Computed values

Crystal, System, Method, Remark, Result
regular Si–O bond near the a-SiO2/a-InGaZnO4 interface (model 2), "2.1 Å into the amorphous SiO2 from interface 1, total charge 0, reaction: Si-O + H2 → Si-H + H-O", DFT (r2SCAN), one path at one site in one model; may include a change elsewhere in the stack; not checked against measurements, reverse barrier 0.95 eV
Si(001)-(2×1):H with rebonded SB steps, "reaction BH3(g) + H* → BH2* + H2(g) (exchange with a surface group; the two bonds swap partners) at a surface Si atom that is rebonded to a step, surface supercell of 4.73 nm²", r2SCAN+rVV10, not checked against measurements; a higher saddle may lie on the way; other bonds change too; the saddle covers only a later part of the step, reverse barrier (from the adsorbed products) 0.65 eV
α-cristobalite SiO2(101) with 4.9 single silanols per nm², "etch step (*O)2ZrF2 + HF(g) + H2O(g) → (*O)ZrF3···*OH + H2O(g) (HF adding across the Zr-O back bond, with H2O as the proton's relay; once the site has reacted with 1 HF; Zr in place of the reacting Si atom; the site also has a dative bond to *OH), 1.63 nm² cell", rev-vdW-DF2//r2SCAN+rVV10, r2SCAN+rVV10 missed its lab check on barriers; the product is barely a minimum, reverse barrier (from the adsorbed products) 0.01 eV
β-Si3N4(0001) with 6.0 NH2 and 6.0 NH per nm², "reaction N-MoCl4* + NH3 → N-MoCl3(NH2)* + HCl (co-reactant's ligand exchange; following N-H* + MoCl5 → N-MoCl4* + HCl; the grafted Mo is bonded to one N of the surface; one surface proton has also moved), 1.50 nm² cell", HSE06-D3(BJ)//r2SCAN+rVV10, r2SCAN+rVV10 missed its lab check on barriers; other bonds change too, "reverse barrier (from the adsorbed products) 0.53 eV; overall barrier (largest rise from any state to a later one, desorption included) 1.55 eV"
"threefold-coordinated Si atom bonded to two Si and one O, close to the SiO2/Si(001) interface", "1.2 Å into the Si from interface 1, total charge 0, reaction: Si• + H2O → Si-OH + H", hybrid DFT (HSE06), "one path at one site in one model; the released atom ends up bonded, not free; an end point may not be fully relaxed; more than one step, with one saddle converged; not checked against measurements", reverse barrier 1.24 eV
Si dangling bond (Si_2O≡Si•) near the interface of the HfO2/SiO2 stack with Si(001) (model 2), "0.5 Å into the Si from interface 1, the upper (001) face of Si against SiO2, total charge +1, reaction: Si-H + H on an anion → bare Si + H2", hybrid DFT (HSE06), one path at one site in one model; this method missed its lab check, reverse barrier 0.72 eV
"H-covered Ge(110) surface, apart from the reacting sites", "reaction Ge2H6(g) → GeH3* + GeH3* (dissociative adsorption) at two bonded surface atoms (bare Ge and bare Ge), surface supercell of 1.36 nm²", HSE06-D3(BJ)//r2SCAN+rVV10 with a ωB97M-V cluster correction, r2SCAN+rVV10 missed its lab check on barriers; other bonds change too; the product isn't quite the equation's, reverse barrier 1.10 eV
"AlN(0001), with three F for every four top Al atoms", "etch step *AlF + *N + HF(g) + H2O(g) → *AlF-F + *N-H + H2O(g) (HF splitting its H-F bond over AlF and N, with H2O as the proton's relay), at a site with one N that starts bonded to Al at 1.91, Al at 1.93, Al at 1.94 and Al at 1.95 Å, 1.00 nm² cell", rev-vdW-DF2//r2SCAN+rVV10, not checked against measurements; a higher saddle may lie on the way; a lower path may exist; other bonds change too; the polar slab has an unscreened field; the product isn't quite the equation's; the saddle covers only a later part of the step; the saddle covers only part of the step, reverse barrier (from the adsorbed products) 1.66 eV
ordinary C–C bond in the vicinity of the interface of SiO2 with the polar surfaces of 4H-SiC (model 4), "1.1 Å into the 4H-SiC from interface 1, the Si face, (0001), of 4H-SiC against SiO2, total charge +1, reaction: among the atoms of C-H-C, a step that breaks C-H and forms C-C and O-H", DFT (r2SCAN), one path at one site in one model; a more direct path may be much lower; the products have a lower arrangement; not checked against measurements, reverse barrier 1.32 eV
"TiO2(101) (anatase, clean surface)", "etch step COF2(g) → COF (on 1 O and 1 Ti) + F (on 1 Ti) (COF2 breaking its C-F bond), in-plane cell area of 1.16 nm²", rev-vdW-DF2//r2SCAN+rVV10, not checked against measurements; the path starts from an adduct; the saddle covers only a later part of the step; the saddle covers only part of the step, reverse barrier 1.30 eV
Mo(110) with 8.0 F per nm² on its terrace, "etch step *MoF4 + *F → MoF5(g) (the Mo is an adatom, and takes F from the terrace), 1.12 nm² cell", rev-vdW-DF2//r2SCAN+rVV10, not checked against measurements; a higher saddle may lie on the way; the product is barely a minimum, reverse barrier (from the adsorbed products) -0.01 eV
regular Al-O bond near the interface of Al2O3 on Ga-terminated GaAs(001), "1.2 Å into the amorphous Al2O3 from interface 1, the upper cation-terminated (001) face of GaAs against Al2O3, total charge 0, reaction: Al-O + HF → Al-F + H-O", HISS, one path at one site in one model; the bonds that change differ from those named; may include a change elsewhere in the stack; not checked against measurements, reverse barrier 1.78 eV
bare surface of noncrystalline InGaZnO4, "etch step COF2(g) → COF (on 1 Ga and 1 O) + F (on 2 Zn) (COF2 breaking its C-F bond), in-plane cell area of 1.16 nm²", HSE06-D3(BJ)//r2SCAN+rVV10, not checked against measurements; a higher saddle may lie on the way; one patch of a glass that a learned potential made; the path starts from an adduct; the saddle covers only a later part of the step; the saddle covers only part of the step, reverse barrier 0.71 eV
"Si(001)-2×1 surface with a single subsurface P atom beneath the reactive site, otherwise clean", "reaction SiH2Cl* → SiH2* + Cl* (decomposition of an adsorbed fragment; the group's Cl moves to a surface Si atom that is three or more bonds from its site, and its Si atom bonds to a surface Si atom that is two bonds from its site) at the two atoms of one dimer (Si-SiH2Cl and Si-Cl), surface supercell of 2.36 nm²", RPBE//r2SCAN+rVV10, "r2SCAN+rVV10 missed its lab check on barriers; a state with two lone dangling bonds may have a lower, spin-polarized form; its electronic state is in doubt", reverse barrier 1.19 eV
"near-interface trivalent silicon (two N back bonds, one O back bond), Si4O5N2 on Si(001)", "4.1 Å into the amorphous Si4O5N2 from interface 1, total charge 0, reaction: Si-H + HF → Si-F + H2", HISS, "one path at one site in one model; an end point may not be fully relaxed; more than one step, with one saddle converged; the path dips below its end; the products have a lower arrangement; not checked against measurements", reverse barrier 2.01 eV
near-interfacial oxygen vacancy in the Al2O3/GaN(0001) system, "0.8 Å into the amorphous Al2O3 from interface 1, the Ga face, (0001), of GaN against Al2O3, total charge +1, reaction: H in the O vacancy → the vacancy + H on a nearby anion", hybrid DFT (HSE06), one path at one site in one model; the products have a lower arrangement; not checked against measurements, reverse barrier 0.74 eV; reaction energy (final less initial state) 1.67 eV